* 4L GaS (AbbA/BccB/AbbA/BaaB), sites lettered from the bottom, anions in capitals: r²SCAN+rVV10 (remark: not checked against measurements) layer 1 character of the conduction-band minimum (bottom layer = 1) 3 %, layer 2 character of the conduction-band minimum (bottom layer = 1) 30 %, layer 3 character of the conduction-band minimum (bottom layer = 1) 47 %, layer 4 character of the conduction-band minimum (bottom layer = 1) 20 %